{"formula": "wurtzite tin carbide", "xc": "PW91", "hole mass (harmonic mean over directions) [m_e]": 0.208}
{"formula": "GeSi7", "sg": "I-42m, tetragonal", "xc": "GGA-PBEsol", "hole mass (harmonic mean over directions) [m_e]": 0.201}
{"formula": "WMoO6", "sg": "P2_1, monoclinic", "case": "uniaxially strained by -1.5% along [010]", "xc": "GGA-PBE", "hole mass (harmonic mean over directions) [m_e]": 1.700}
{"formula": "Ge3Si3N8", "sg": "Pm, monoclinic", "case": "external pressure of 2 GPa", "xc": "GGA-PBEsol", "hole mass (harmonic mean over directions) [m_e]": 1.293}
{"formula": "FeMg3S8", "sg": "R-3, rhombohedral", "xc": "WC", "remark": "doubtful: the gap is so narrow that the bands may be inverted", "hole mass (harmonic mean over directions) [m_e]": 1.470}
{"formula": "21R-silicon carbide", "sg": "R3m, rhombohedral", "case": "biaxially strained by +0.5% in the (11-20) plane", "xc": "LDA", "hole mass (harmonic mean over directions) [m_e]": 0.630, "energy relative to the unstrained cell [meV/atom]": 0.873, "mean in-plane stress, positive in tension [GPa]": 2.781, "experimental value": "SiC (6H, P63mc): hole mass 1 m_e (p-type, Hall measurements)"}
{"formula": "MoSTe", "case": "two-dimensional structure", "xc": "LDA (VWN)", "hole mass (harmonic mean over directions) [m_e]": 5.817}
{"formula": "Ge2SeTe", "sg": "Cm", "case": "+2% biaxial strain in the (010) plane", "xc": "LDA", "remark": "doubtful: the gap is so narrow that the bands may be inverted", "hole mass (harmonic mean over directions) [m_e]": 0.086}
{"formula": "In2Al2S5O", "sg": "C2, monoclinic", "case": "uniaxially strained by +2% along [100]", "xc": "r²SCAN", "hole mass (harmonic mean over directions) [m_e]": 0.635, "energy relative to the unstrained cell [meV/atom]": 2.180, "uniaxial stress, positive in tension [GPa]": 1.906}
{"formula": "In6Ga2Se5S3", "sg": "Pm, monoclinic", "case": "biaxially strained by -0.8% in the (001) plane", "xc": "LDA", "hole mass (harmonic mean over directions) [m_e]": 0.188, "energy relative to the unstrained cell [meV/atom]": 0.979, "mean in-plane stress, positive in tension [GPa]": -0.757}
{"formula": "K2PdBr4 (potassium tetrabromopalladate)", "sg": "P4/mmm, tetragonal", "xc": "GGA-PBE", "remark": "doubtful", "hole mass (harmonic mean over directions) [m_e]": 3.703}
{"formula": "ZrSiN2O", "sg": "Cc, monoclinic", "xc": "rev-vdW-DF2", "remark": "doubtful", "hole mass (harmonic mean over directions) [m_e]": 1.931}
{"formula": "Al8Te2Se3S3", "sg": "P3m1", "xc": "r2SCAN+rVV10", "hole mass (harmonic mean over directions) [m_e]": 0.323}
{"formula": "Mg2CaHgO4", "sg": "R3m, rhombohedral", "case": "external pressure of 5 GPa", "xc": "r2SCAN+D3(BJ)", "hole mass (harmonic mean over directions) [m_e]": 1.545}
{"formula": "La2YAlO6", "sg": "P-6m2, hexagonal", "xc": "SCAN", "remark": "doubtful", "hole mass (harmonic mean over directions) [m_e]": 2.335}
{"formula": "zinc-blende aluminium phosphide", "case": "(110)-plane biaxial strain: +1.6%, cell clamped out of plane", "xc": "GLLB-SC", "hole mass (harmonic mean over directions) [m_e]": 0.385}